First-principles data

Calculations on single Au atom on unsupported 1H-phase TaS₂ monolayer with one Ta atom removed (at the transition state for passing through) with rev-vdW-DF2 yield a deformation energy of the sheet of 0.61 eV. Calculations on an O atom (bonded to 3 Ga; 3.60 Å from the defect) at interstitial H (charge -1; as a hydroxyl; nearest metals Ga at 2.0 Å, Ga at 2.5 Å, Ga at 2.5 Å, Ga at 3.1 Å and Ga at 3.7 Å) in amorphous-phase Ga₂O₃ with r²SCAN (remark: such values missed their lab check; a learned potential made the glass; metals trap two of the electrons, and in HSE06 such forms are almost never as stable as charge +1) yield a quadrupole coupling C_Q of ¹⁷O of 4.74 MHz and a field-gradient asymmetry η of 0.78.